Computed values

- AuPtW(110) (P4/nmm, tetragonal), 9.8 Å slab: EAM (force field) surface energy 1.91 J/m²